Calculated properties

According to rev-vdW-DF2, SiH3SiH2SiH2 on the mixed silicon/titanium-terminated Ti5Si3 (0001) surface (remark: the program warned about an electronic state; an adsorbate has partly split; some starts fell apart, so it may be short-lived) has a shortest adsorbate-to-substrate Si–Ti bond distance of 2.54 Å, a shortest adsorbate-surface Si-Si bond length of 2.66 Å, a shortest adsorbate-to-substrate H–Ti bond distance of 1.86 Å, a largest Si-H bond length inside the adsorbate of 1.64 Å and a r_max(Si–Si), adsorbate-internal bonds of 2.71 Å.
According to r2SCAN+rVV10, tris(silyl)amine on bare Ti(0001) (coverage 0.84 per nm², reacted: split into Si3NH3 (on Ti) and 6 × H (on Ti), 6 Si-H bonds opened) (remark: may include a change of the slab's magnetic state; the slab's magnetism is unchecked; the slab's magnetism is probably much exaggerated) has a shortest Si(adsorbate)-Ti(surface) bond length of 2.45 Å, a shortest N(adsorbate)-Ti(surface) bond length of 2.14 Å and a shortest H(adsorbate)-Ti(surface) bond length of 1.90 Å.